DFT results

amorphous mixed oxide of indium, gallium and zinc in the atomic proportions 2:1:2, O atom (bonded to 2 In, 1 Ga and 1 Zn; 3.63 Å from the defect) at interstitial H (charge -1; as a hydroxyl; nearest metals Zn at 2.4 Å, In at 2.5 Å, Zn at 2.6 Å, Zn at 3.0 Å and In at 3.0 Å)
functional: r2SCAN
remark: not checked against measurements; a learned potential made the glass; it may ionize in a larger cell; metals trap two of the electrons, and in HSE06 such forms are almost never as stable as charge +1; includes a lasting rearrangement of the glass; without the cell's charged background, about 0.2 eV higher per unit of positive charge; with the core hole its sign may differ
initial-state O 1s binding-energy shift (relative to its element's mean in the defect-free film): -0.59 eV
initial-state O 1s binding-energy shift (relative to the same atom without the defect): 0.05 eV

4H-carborundum, As_Si–N_i, in its lowest form at each charge
functional: DD-r2SCAN
remark: not checked against measurements
relaxation volume (charge +1, Fermi level at the valence band top): 13.2 Å³
relaxation volume (charge +1, Fermi level at the conduction band bottom): 13.6 Å³
slope of the formation energy with tensile biaxial strain in the (001) plane (charge +1, Fermi level at the valence band top): -417 meV/%
slope of the formation energy with tensile strain under uniaxial stress along [100] (charge +1, Fermi level at the valence band top, minimum over orientations): -225 meV/%
slope of the formation energy with tensile strain under uniaxial stress along [100] (charge +1, Fermi level at the valence band top, maximum over orientations): -50 meV/%

cubic aluminium arsenide, C_As–Si_Al, charge 0, atom: Si with 1 C at 1.90 Å and 3 As at 2.45 Å, part of the defect
functional: r2SCAN ΔSCF
remark: such values missed their lab check; one k-point can split like atoms by about 0.3 eV; the frozen core may make Si's shifts 10 to 20% too large
core-level Si 2p binding-energy shift (relative to Si on Al's site at charge +1): -0.26 eV
initial-state part of the Si 2p shift (relative to Si on Al's site at charge +1): -0.35 eV
final-state (screening) part of the Si 2p shift (relative to Si on Al's site at charge +1): 0.09 eV

HI(ads) → H(ads) + I(ads) on Si-terminated ZrSi2(021) in the c < a < b axis setting
functional: harmonic transition-state theory on optB88-vdW//rev-vdW-DF2
remark: the same calculation in rev-vdW-DF2 missed its lab check on barriers; the saddle is mainly another motion than the bond's breaking
log10 of the forward rate constant in s⁻¹ (200 °C): 11.4
log10 of the forward rate constant in s⁻¹ (300 °C): 11.7
log10 of the forward rate constant in s⁻¹ (400 °C): 11.9
log10 of the backward rate constant in s⁻¹ (300 °C, per site at unit coverages): -4.5
log10 of the reaction probability per collision from the gas (300 °C): -0.1

interstitial H in amorphous Sn-Zn oxide (Sn:Zn = 1:1), 155-atom sample no. 3
functional: HSE06 (relaxed in HSE06)
remark: a learned potential made the glass; the activation energy is too high, to judge by measurements on In-Ga-Zn oxides
long-range migration barrier from the deepest site (charge +1): 1.16 eV

the aqueous cleavage of the Al-O bond of AlCl2(H2O)-OAl(OH)2(H2O) (a cluster model of Al2O3) by acid hydrolysis with H3O⁺, 3 further explicit waters, etchant at 1 mol/L, hydrolysis
functional: LC-ωPBE-D3(BJ)/SMD//B3LYP-D4
remark: this method missed its lab check; the change with temperature is unreliable; the metal has fewer neighbors than in many solids, so may react far more easily than its film; the metal may hold too few waters; ωB97M-V's barriers on metals are below measured ones; forms with a further bridge, which can be much lower, were left out
log10 of the Eyring rate per bond in s⁻¹ (80 °C, 1 mol/L of etchant): 8.3
log10 of the Eyring rate per bond in s⁻¹ (160 °C, 1 mol/L of etchant): 9.3

wurtzite AlN in P63mc, Hf on Al's site next to Si on Al's site, charge -1, spin 1/2, about Cs symmetry, nucleus: N with 3 Al at 1.86 to 1.89 Å and 1 Hf at 2.11 Å, 2.11 Å from the atom with the most spin, mean of 2 alike
functional: PBEsol on HSE06 geometries
isotropic ¹⁴N hyperfine coupling a: 1.32 MHz
axial ¹⁴N hyperfine coupling b (A∥ = a + 2b): 1.38 MHz
quadrupole coupling eQVzz/h of ¹⁴N: -0.85 MHz
net spin on the atom (in its Voronoi cell): 0.042 electrons

oxidation of the Ge–H bond in the SiGe cluster model Ge(SiH3)(OH)2–H by H2O2 in aqueous solution, 3 further explicit waters, etchant at 1 mol/L, multistep oxidation
functional: LC-ωPBE-D3(BJ)/SMD//B3LYP-D4
remark: this method missed its lab check; in ωB97M-V/SMD it lies below a neighboring minimum, so is no barrier from that side
Gibbs energy of the first transition state relative to the separated reactants (Ge-O forms and 2 H transfers, 25 °C): 85.9 kJ/mol

Ga3AlP4 in P-43m, W on Al's site, an ordered alloy
functional: r2SCAN with HSE06 band edges
remark: spin-orbit coupling matters here, and is left out; less sure for a partly filled d or f shell
transition level above valence band (+1/0): 1.18 eV
transition level below conduction band (+1/0): 1.10 eV
transition level above valence band (0/-1): 1.61 eV
transition level below conduction band (0/-1): 0.67 eV

hydroxylated monoclinic HfO2(-111), with 2.3 terminal OH and 2.3 bridging OH per nm², reaction O-SiH3* + H2O → O-SiH2(OH)* + H2 (co-reactant's ligand exchange; following O-H* + SiH3(NiPr2) → O-SiH3* + HNiPr2; the grafted Si is bonded to two O of the surface), 1.31 nm² cell
functional: RPBE//r2SCAN+rVV10
remark: r2SCAN+rVV10 missed its lab check on barriers; a higher saddle may lie on the way; the barrier may be largely the molecule's release from another site
activation barrier (from the adsorbed state): 1.06 eV
transition-state energy (relative to the separated reactants): 0.36 eV

amorphous mixed oxide of indium, gallium and zinc in the atomic proportions 4:2:3, O atom (bonded to 1 In, 1 Ga and 1 Zn; to 1 In, 1 Ga and 2 Zn without the defect; 3.20 Å from the defect) at an O vacancy with one H 3.7 Å away (charge -1; as H on metal; the missing O was bonded to 1 In, 1 Ga and 2 Zn; the metals nearest to the vacant site are Zn at 1.6 Å, In at 2.0 Å, In at 2.2 Å, Zn at 2.3 Å and Ga at 3.0 Å)
functional: LAK on r2SCAN geometries
remark: such values missed their lab check; a learned potential made the glass; it may ionize in a larger cell; metals trap two of the electrons, and in HSE06 such forms are almost never as stable as charge +1
quadrupole coupling C_Q of ¹⁷O: 3.08 MHz

bare TiN(100) surface, N atom (in C6H18N3Zr; bonded to 2 C and Zr, and to Ti of the surface; one of 2 alike) of the adsorbed product of the step Zr(NMe2)4 → Zr(NMe2)3* + NMe2*, coverage 0.86 per nm²
functional: PBEsol ΔSCF on r2SCAN+rVV10 geometries
remark: its lab check passed, but had no case like this; the program warned about the relaxation's electronic state; the product may have lower forms; the hole is probably overscreened in this small cell
core-level N 1s binding energy (from the Fermi level, calibrated to one measured line): 399.17 eV
core-level N 1s binding-energy shift (relative to the substrate's own line): 1.74 eV

rutile tin(IV) oxide in P42/mnm, Cd_Sn center, charge 0, spin 1, about D2h symmetry, nucleus: Sn with 6 O at 2.05 to 2.07 Å, 2.05 Å from the atom with the most spin, mean of 8 alike
functional: HSE06
net spin on the atom (in its Voronoi cell): -0.002 electrons
net s spin on the atom (in its PAW sphere): -0.004 electrons
net p spin on the atom (in its PAW sphere): -0.002 electrons
net d spin on the atom (in its PAW sphere): 0.004 electrons
net f spin on the atom (in its PAW sphere): 0.001 electrons

regular As-As bond with added O near the interface of Al2O3 on As-terminated GaAs(001), 1.0 Å into the GaAs from interface 1, the upper As-terminated (001) face of GaAs against Al2O3
functional: r2SCAN
remark: one site in one model; a metastable level in HSE06; the passivant doesn't stay bonded at the defect; the defect moves or rebonds away from this site; includes a wider rearrangement of the stack; the same calculation in HSE06 missed its lab check
transition level above valence band of GaAs (+2/+1): 0.16 eV

titanium monoaluminide in P4/mmm, bromine interstitial migration, at the highest saddle for diffusion in three dimensions, Br next to 3 Al and 3 Ti, host Al/Ti displaced off the lattice sites
functional: r2SCAN
remark: run without spin, though r2SCAN would give the crystal moments
shortest Br-Al distance: 2.22 Å
shortest Br-Ti distance: 2.25 Å
distance of Br from the nearest ideal Ti site (a vacated one): 1.41 Å
distance of Br from the nearest vacated Al site: 1.4 Å
length of Br's hop: 1.61 Å

TaC in Fm-3m, Fe migration by the vacancy mechanism, on Ta's site, paired with a vacancy of Ta
functional: optB86b-vdW on r2SCAN geometries
magnetic moment of Fe (at the transition state): 1.61 μB